First-principles data

Crystal & Case & Theory & Remark & Result \\
\hline
reaction Ti(N(CH3)2)(NH2)(Cp)* → Ti(NH2)(Cp)* + N(CH3)2* on N/Ti-terminated TiN(100) & - & RPBE//rev-vdW-DF2 & this method puts whole depositions too far uphill & ΔE_rxn (species adsorbed separately) 0.60 eV \\
reaction Ta((CH3)3CN)(N(CH3)2)3(NH2)* → Ta((CH3)3CN)(N(CH3)2)3(NH)* + H* on N-terminated ε-TaN(10-11) & - & RPBE//rev-vdW-DF2 & this method puts whole depositions too far uphill & ΔE_rxn (species adsorbed separately) -1.12 eV \\
*CH2CC + *O → *CHCC + *OH on Rh(211) & - & rev-vdW-DF2 & not checked against measurements & ΔE_rxn (species adsorbed separately) 0.19 eV \\
the reaction CH3CH(CH3)NCCH2* → CH3C(CH3)NCCH2* + H* on Si-terminated NiSi2(111) & - & rev-vdW-DF2 & not checked against measurements & ΔE_rxn (species adsorbed separately) 0.50 eV \\
*C2H5 → *C2H4 + *H on RuAl(100) (Al-terminated) & - & rev-vdW-DF2 & not checked against measurements & ΔE_rxn (species adsorbed separately) 0.47 eV \\
amorphous Ta2O5 with 4.7 OH per 100 Å² of surface & reaction Hf(NO3)4 → Hf(NO3)3* + NO3* (with one of the surface's OH pulled off it and onto the Hf), surface cell area 1.27 nm² & optB88-vdW//r2SCAN+rVV10 & not checked against measurements; one patch of a glass that a learned potential made; the slab has a lower form & ΔE, separated reactants → adsorbed products -1.84 eV \\
amorphous SiO2 (OH/Si = 1/6, modeled as Si36O75H6) & reaction Si-OH + HF → Si-F + H2O of one molecule with one Si-OH bond, one representative site: d(Si–O) = 1.61 Å, ∠Si–O–H = 127°, attacked Si neighbors 4 O, leaving O neighbors 1 H + 1 Si & rev-vdW-DF2 on r2SCAN+rVV10 geometries & the same calculation in r2SCAN+rVV10 missed its lab check on reaction energies; the glass is a bond-switching model & reaction energy (relative to the gas-phase molecule and pristine glass, by-product in the gas phase, negative if exothermic) -0.23 eV \\
reaction (MeCp)* → cyclo[C(CH2)CHCHCHCH]* + H* on Ru(0001) & - & RPBE//rev-vdW-DF2 & not checked against measurements & ΔE_rxn (species adsorbed separately) -0.42 eV \\
elementary step SiCl2CH3* + * → SiClCH3* + Cl* on C54-TiSi2(111) with Si termination & - & rev-vdW-DF2 & not checked against measurements & ΔE_rxn (species adsorbed separately) 0.04 eV \\
bare (111) face of copper & reaction BuSH → SBu* + H* (by S-H scission; BuSH = butanethiol), surface cell area 0.88 nm² & r2SCAN+rVV10 & not checked against measurements & annealed-surface reaction energy, separated reactants to adsorbed products -1.89 eV \\
elementary step MoOF* → MoF* + O* on N-covered Mo(110) with 7.1 preadsorbed N atoms per nm² & supercell area of 1.12 nm² & r2SCAN+rVV10//rev-vdW-DF2 & this method puts whole depositions too far uphill; the layer rearranges into a higher form than its reference, and a lower one may exist & ΔE_rxn (species adsorbed separately) -0.59 eV \\
methylated a-SiO2 representing SiOCH, with surface densities of 2.8 nm⁻² for Si-CH3 and 1.4 nm⁻² for OH & reaction O-H* + PCl3 → O-PCl2* + HCl, surface cell area 1.45 nm² & rev-vdW-DF2//r2SCAN+rVV10 & not checked against measurements; one patch of a glass that a learned potential made; the slab may have a lower form & ΔE, separated reactants → adsorbed products -0.48 eV; reaction energy from the separated reactants to the separated products -0.21 eV; byproduct desorption energy, E_des 0.27 eV \\